DFT results

| formula | symmetry | case | theory | remark | result |
|---|---|---|---|---|---|
| bixbyite indium oxide | Ia-3, no. 206 | nitrogen dopant on an oxygen site (N_O) | r²SCAN | the spin is unsure; this charge state isn't settled | N local moment for q = +3 (PAW sphere) 0.85 Bohr magnetons; N local moment for q = +2 (PAW sphere) 0.44 Bohr magnetons; N local moment for q = 0 (PAW sphere) 0.52 Bohr magnetons |
| monoclinic hafnium oxide | P2_1/c, no. 14 | silicon at an interstitial site (Si_i) | r2SCAN with HSE06 band edges | a lower state may be missing; an unsure finite-size correction; the host's gap may be too narrow | transition level ε(4+/2+) measured from the VBM 3.19 eV; transition level ε(4+/2+) measured down from the CBM 2.49 eV |
| acetylacetone (enol) adsorbed on bare Ge(100), with buckled dimers (p(2×2)) | - | molecular adsorption, coverage 0.78 nm⁻² | RPA@PBEsol//r2SCAN+rVV10 | this method missed its lab check | binding energy to the surface (negative if bound) -1.22 eV |
| V_O near the GeO2/Ge(001) interface | - | 0.6 Å into the amorphous GeO2 from interface 1, total charge 0, reaction: Ge-Ge + HF → Ge-F + H-Ge | r2SCAN+rVV10 | one path at one site in one model; the bonds that change differ from those named; may include a change elsewhere in the stack; not checked against measurements | activation energy of the forward reaction 0.96 eV |
| dissociation of adsorbed SiCl2I2 into SiCl2I* and I* on Si-terminated CoSi2(111) | - | - | harmonic transition-state theory on RPBE//rev-vdW-DF2 | - | log10 of the backward rate constant in site⁻¹ s⁻¹ at 300 °C and unit coverages -0.2; log10 of the reaction probability per incident gas molecule at 300 °C -12.2 |
| gaseous RuCp(SiH3)(CO)2 | - | name: dicarbonyl(cyclopentadienyl)(silyl)ruthenium | ωB97X-D3(BJ) | - | shortest centre–ligand Ru–C bond distance 1.868 angstrom; maximum Ru–C distance (central atom to ligand) 2.263 angstrom; interatomic distance d(Ru-Si) 2.359 angstrom; C–Ru–C angle 91 deg; C–Ru–Cp(centroid) angle 131 deg; θ_C-Ru-Si 85 deg |
| adsorbate-free hexagonal La2O3(0001) | - | surface O atom (bonded to H and 3 La; donating an H bond to O; 0.4 Å above the adsorbate-free surface's top heavy atom) beside reacted MeOH (split into CH3O (on La) and H (on La and O)), areal coverage of 0.83 per square nanometer | r2SCAN on r2SCAN+rVV10 geometries | other products may be lower | Bader charge on O in the ground state -1.41 e |
| zincblende gallium arsenide | - | gallium monovacancy (V_Ga), charge 0, spin 3/2, about C3v symmetry, nucleus: As with 3 Ga at 2.46 Å, with the most spin | HSE | - | site spin magnetisation (Voronoi-cell integration) 0.576 electrons; PAW-sphere s spin population of the atom 0.020 electrons; integrated p spin density inside the atomic PAW sphere 0.283 electrons |
| Si52N56H16 model of Si-rich a-SiN:H with 13% hydrogen content | - | reaction Si-N + HF → Si-F + H-N of one molecule with one Si-N bond, single site chosen for low TS energy: bond length 1.78 Å, attacked Si bound to 3 N and 1 Si, leaving N bound to 3 Si, Si–N–Si angles of 103° and 113° to the reacting bond | r2SCAN on r2SCAN+rVV10 geometries | the same calculation in r2SCAN+rVV10 missed its lab check on reaction energies; the glass is a bond-switching model; the attacked bond doesn't fully break | ΔE_rxn (vs. free molecule + empty glass, negative = favourable) -1.33 eV |
| [Sn(NH2OH)(H2O)5]²⁺ in aqueous solution | - | distorted pentagonal pyramidal, singlet, ligand bound by 1 O on N, protonated at amine N; ligand, in any protonation state: hydroxylamine | ωB97M-V/SMD//B3LYP-D4 with no outer waters | - | IAO partial charge of Sn 1.16 e; IAO charge on the NH2OH ligand 0.25 e; mean IAO partial charge on the H₂O ligands 0.12 e; maximum hydrogen IAO charge 0.430 e |
| isolated Mo adatom on Cu(100) whose top layer contains In at a fraction of 1/4 | - | - | r2SCAN+rVV10 | the adatom is metastable, as it's lower once it enters or rearranges the surface; the adatom is partly embedded, or the surface buckles under it; functionals disagree on its spin; the added element's arrangement is assumed | distance to the closest Cu atom at the energetically most favorable site 2.54 angstrom; adatom height at the lowest-energy site, relative to the outermost atom of the clean surface 1.50 angstrom; QTAIM (Bader) charge at the minimum-energy site 0.34 e; adatom local spin magnetic moment, magnitude, by Hirshfeld analysis at the energetically most favourable site 3.92 Bohr magnetons |
| amorphous InGaZnO4 (a-InGaZnO4) | - | O vacancy (charge +1; the missing O was bonded to 1 Ga and 3 Zn; nearest metals Ga at 1.6 Å, Zn at 2.0 Å, Zn at 2.7 Å, Zn at 2.8 Å and Ga at 3.6 Å) | HSE | not checked against measurements; a learned potential made the glass | E_q − ½(E_(q−1) + E_(q+1)) (> 0: charge state q never stable) 0.62 eV |
| bare Rh(111) | - | Cl atom (in ClIn; bonded to In) of reacted InCl3 (split into ClIn (on Rh) and 2 × Cl (on Rh)), coverage 1.01 per nm² | r2SCAN ΔSCF on r2SCAN+rVV10 geometries | not checked against measurements; other products may be lower; a charge-transfer final state, so the main line may lie higher | ΔE_B(Cl 2p3/2) relative to In-bonded Cl in InCl3 gas with the surface's pre-adsorption work function added -2.83 eV; screening term in ΔE_B(Cl 2p3/2) relative to In-bound Cl in InCl3(g), with the adsorbate-free work function φ added to the Fermi-referenced E_B -2.15 eV |
| vapor-phase conversion of IrH(PF3)3 into IrH3(PF3)3 via H2 oxidative addition | - | - | ωB97M-V//ωB97X-D3(BJ) | this method missed its lab check on transition metals' reaction enthalpies | enthalpy change from reactants to products at 298 K -126.9 kJ/mol; ΔG_rxn (100 °C, 1 bar) -76.7 kJ/mol; ΔG_rxn (200 °C, 1 bar) -62.9 kJ/mol; ΔG_rxn (300 °C, 1 bar) -49.0 kJ/mol; ΔG_rxn (400 °C, 1 bar) -35.0 kJ/mol |
| gaseous ZrCl(NMe2)2⁻ | - | singlet, anion of: chlorobis(dimethylamido)zirconium | ωB97X-D3(BJ) | - | ZPE correction 4.431 eV |
| ZrO2 with the monoclinic P21/c structure, Nd acceptors on 6.25% of the cation sublattice, O-site vacancies (1.56%) providing charge compensation | - | +2% biaxial strain relative to the polar phase's (001) plane, lowest-energy orientation for this phase, one Zr30Nd2O63 SQS cell | r²SCAN | not checked against measurements | direction-averaged clamped-strain static permittivity 20.6; static permittivity normal to the film at fixed strain, with its long axis in the film's plane and its twofold axis in the film's plane 23.2; tr(ε_∞)/3 4.78; smallest principal component of the clamped static dielectric tensor 17.5; intermediate principal clamped static permittivity ε^S 21.1; largest principal static relative permittivity ε^S 23.2 |